crystal  case  method  remark  result
N dangling bond bonded to three Ga in the Al2O3/Al0.25Ga0.75N(0001) interfacial region  1.0 Å into the Al0.25Ga0.75N from interface 2, the N face, (000-1), of Al0.25Ga0.75N against Al2O3, total charge +1, reaction: among the atoms of N-H + H on an anion, a step that breaks N-H and O-H and forms N-H and O-H  HSE06  one path at one site in one model; a more direct path may be much lower; a higher saddle may be missing; more than one step, with one saddle converged; not checked against measurements  transition-state energy relative to an isolated neutral dangling bond, gas-phase H2 and a hole at the valence-band maximum of Al0.25Ga0.75N -1.94 eV
a Ga dangling bond (backed by three N) near the interface of SiO2 on the polar faces of Al0.25Ga0.75N  0.6 Å into the Al0.25Ga0.75N from interface 1, the metal face, (0001), of Al0.25Ga0.75N against SiO2, total charge +1, reaction: Ga-H + H on an anion → bare Ga + H2  HISS  one path at one site in one model; not checked against measurements  transition-state energy relative to an isolated neutral dangling bond, gas-phase H2 and a hole at the valence-band maximum of Al0.25Ga0.75N -3.30 eV; energy of the reaction end point, taking the isolated charge-neutral dangling bond plus H2(g) plus a hole at the Al0.25Ga0.75N VBM as zero -3.54 eV
Si dangling bond back-bonded to three N atoms near the interface of Si3N4 on the polar faces of Al0.25Ga0.75N  5.1 Å into the amorphous Si3N4 from interface 2, the N face, (000-1), of Al0.25Ga0.75N against Si3N4, total charge +1, reaction: Si-H + H on an anion → bare Si + H2  HISS  one path at one site in one model; the H2 is bound to the site; not checked against measurements  transition-state energy relative to an isolated neutral dangling bond, gas-phase H2 and a hole at the valence-band maximum of Al0.25Ga0.75N -1.89 eV; energy of the reaction end point, taking the isolated charge-neutral dangling bond plus H2(g) plus a hole at the Al0.25Ga0.75N VBM as zero -2.55 eV